Calculated properties

| Crystal | Symmetry | Method | Theoretical band gap [eV] |
|---|---|---|---|
| lead copper oxide PbCu2O3 | Cmme, no. 67 | DFT-r2SCAN | 0.78 |
| gallium carbide Ga2C | R-3m, no. 166 | DFT-r2SCAN | 0.00 |
| Na8ZnMn2O3F8 | P3m1, no. 156 | r²SCAN+U | 1.51 |
| yttrium gold oxide YAu3O6 | P21/c, no. 14 | DFT-r2SCAN | 1.98 |